## NaAlSi (space group P4/nmm)
r2SCAN+rVV10 results
crystallographic density D_x: 2.12 g/cm^3
energy above the lowest-energy combination of other phases: -100 meV per atom
cohesive energy: 3.37 eV per atom
DOS at the Fermi level: 0.12 per eV per atom

## tetragonal LiYO2 (space group I41/amd)
r2SCAN+U results
crystallographic density D_x: 4.16 g/cm^3
experimental value: LiYO2 (phase not stated): density 4.12 g/cm³

## orthorhombic CoGeLi (space group Pnma)
DFT (r2SCAN) results
crystallographic density D_x: 5.59 g/cm^3
cohesive energy: 3.56 eV per atom
DOS at the Fermi level: 0.43 per eV per atom

## tetragonal Br2HoO2Y (space group P4/n)
r2SCAN+rVV10 results
crystallographic density D_x: 5.69 g/cm^3

## GdNi3IrB (space group Cmmm)
DFT (r2SCAN) results
crystallographic density D_x: 11.33 g/cm^3
energy above the lowest-energy combination of other phases: -10 meV per atom
cohesive energy: 5.73 eV per atom
DOS at the Fermi level: 0.61 per eV per atom

## cubic LaMnO3 (space group Im-3)
DFT (r2SCAN) results
crystallographic density D_x: 6.72 g/cm^3
energy above the lowest-energy combination of other phases: 26 meV per atom
cohesive energy: 6.12 eV per atom
DOS at the Fermi level: 0.11 per eV per atom
experimental value: LaMnO3 (perovskite, Pnma): cohesive energy 6.084 eV per atom; LaMnO3 (phase not stated): density 6600 kg/m³ (298 K, theoretical density from lattice constants)

## orthorhombic InN2Pr (space group Pna21)
DFT-PBEsol results
crystallographic density D_x: 6.58 g/cm^3

## orthorhombic CsNO2 (space group Cmcm)
r2SCAN+rVV10 results
crystallographic density D_x: 3.79 g/cm^3
energy above the lowest-energy combination of other phases: 12 meV per atom
cohesive energy: 3.86 eV per atom
experimental value: CsNO2 (cubic, Pm-3m): density 3.5 g/cm³

## hexagonal Be3LuNi2 (space group P6/mmm)
DFT (r2SCAN) results
crystallographic density D_x: 7.55 g/cm^3
energy above the lowest-energy combination of other phases: -7 meV per atom
cohesive energy: 4.55 eV per atom
DOS at the Fermi level: 0.46 per eV per atom

## tetragonal CuLi2S4V (space group I-4)
r2SCAN+rVV10 results
crystallographic density D_x: 2.78 g/cm^3
energy above the lowest-energy combination of other phases: 38 meV per atom
cohesive energy: 4.11 eV per atom

## K2O2 (space group Cmce)
DFT-PBE results
crystallographic density D_x: 2.31 g/cm^3
energy above the lowest-energy combination of other phases: -29 meV per atom
cohesive energy: 3.04 eV per atom

## tetragonal CrF4K (space group P4/mmm)
r2SCAN+U results
crystallographic density D_x: 3.02 g/cm^3
energy above the lowest-energy combination of other phases: 44 meV per atom

## monoclinic F6K3Ti (space group P21/c)
r2SCAN+U results
crystallographic density D_x: 2.76 g/cm^3
energy above the lowest-energy combination of other phases: 9 meV per atom

## orthorhombic ErIr4ScSi4 (space group Pmma)
DFT-PBE results
crystallographic density D_x: 11.09 g/cm^3
energy above the lowest-energy combination of other phases: 25 meV per atom
DOS at the Fermi level: 0.48 per eV per atom

## orthorhombic H2O5Si2 (space group Ccc2)
r2SCAN+rVV10 results
crystallographic density D_x: 2.18 g/cm^3
energy above the lowest-energy combination of other phases: 41 meV per atom
cohesive energy: 5.52 eV per atom
experimental value: H2O5Si2 (monoclinic, P2/c): density 2.06 g/cm³

## orthorhombic AlBeMnO4 (space group P212121)
r2SCAN+U results
crystallographic density D_x: 4.15 g/cm^3
energy above the lowest-energy combination of other phases: 6 meV per atom